Calculated properties

Q: What does optB88-vdW//rev-vdW-DF2 give for the conversion of adsorbed HCOOH to adsorbed HCOO plus adsorbed hydrogen on Rh(211) covered beforehand by 1.7 hfac per nm² (1.78 nm² cell, hfac: hexafluoroacetylacetonate) (remark: not checked against measurements; the layer has a lower arrangement that the search missed; the search may have missed a lower arrangement of the layer)?
A: The reaction energy (each species adsorbed separately) is -0.66 eV.

Q: What does r2SCAN+rVV10//rev-vdW-DF2 give for the reaction Si3H8* → SiH3SiH2* + SiH3* on Co/Si-terminated CoSi(100) precovered with 3.2 Me-amd per nm² (1.56 nm² cell, Me-amd: N,N'-dimethylacetamidinate) (remark: not checked against measurements; it may split as it lands; the layer has a lower arrangement that the search missed; the slab's lower magnetic state isn't used)?
A: The reaction energy (each species adsorbed separately) is -0.87 eV.

Q: What does optB88-vdW//rev-vdW-DF2 give for the reaction CHNH* → CNH* + H* on Al/Ru-terminated RuAl(110) (remark: not checked against measurements)?
A: The reaction energy (each species adsorbed separately) is 0.09 eV.

Task: estimate the r2SCAN+rVV10//rev-vdW-DF2 result for the reaction Mo(CH2CHCH2)Cp(CO)2* + O* → Mo(cyclo[CCHCHCHCH])(CH2CHCH2)(CO)2* + OH* on Mo(111) (remark: this method puts whole depositions too far uphill).
Answer: reaction energy (each species adsorbed separately) 0.50 eV

Q: What does r2SCAN+rVV10//rev-vdW-DF2 give for the reaction W((CH3)3CN)2(N(CH3)2)2* → W((CH3)3CN)2(N(CH3)2)* + N(CH3)2* on Si-terminated tetragonal WSi2(112) (remark: this method puts whole depositions too far uphill)?
A: The reaction energy (each species adsorbed separately) is -1.18 eV.

Q: What does r2SCAN+rVV10//rev-vdW-DF2 give for the reaction acac* → CH3C(O)CHC(CH2)O* + H* on Al/Cu-terminated η2-CuAl(001) (axes b < c < a) (acac: acetylacetonate) (remark: not checked against measurements)?
A: The reaction energy (each species adsorbed separately) is -0.36 eV.

Task: estimate the optB88-vdW//rev-vdW-DF2 result for the reaction Si2H6* → 2 SiH3* on Ir(211) precovered with 12.8 F per nm² (1.09 nm² cell) (remark: not checked against measurements; the layer rearranges into a higher form than its reference, and a lower one may exist; a pose with a barely broken bond is lower; an adsorbed state may be short-lived; it may split as it lands).
Answer: reaction energy (each species adsorbed separately) -1.02 eV

Task: estimate the RPBE//rev-vdW-DF2 result for the reaction Hf(NH)Br4* → Hf(NH)Br3* + Br* on Hf/N-terminated HfN(100) (remark: this method puts whole depositions too far uphill).
Answer: reaction energy (each species adsorbed separately) -0.61 eV

Task: estimate the optB88-vdW//rev-vdW-DF2 result for the ZnF(a) → Zn(a) + F(a) dissociation step on the Pt(111) facet (remark: this method puts whole depositions too far uphill).
Answer: reaction energy (each species adsorbed separately) 1.18 eV

Task: estimate the optB88-vdW//rev-vdW-DF2 result for dissociation of surface-bound cyclo[C(CH)CCHCHCH] into cyclo[C(CH)CCCHCH]* and H* on Ni<sub>2</sub>Al<sub>3</sub>(10-11) terminated by Al (remark: not checked against measurements).
Answer: reaction energy (each species adsorbed separately) 0.00 eV

Q: What does r2SCAN+rVV10 give for the etch step (*Si)2(*SiI)SiI + F2(g) → (*Si)2SiIF + *SiIF (F2 breaking the Si-Si dimer bond) on Si(100)-(2×1):I with one I per dimer atom (periodic slab with a lateral area of 1.18 nm²) (remark: not checked against measurements; a ligand bridges two atoms, which the equation doesn't show; includes the strain of a crowded layer)?
A: The reaction energy (from the separated reactants to the product) is -6.02 eV.

Q: What does optB88-vdW//rev-vdW-DF2 give for the reaction CH3OH* → CH3O* + H* on Ru(0001) precovered with 0.6 cymene per nm² (1.59 nm² cell, cymene: p-cymene) (remark: not checked against measurements)?
A: The reaction energy (each species adsorbed separately) is -0.58 eV.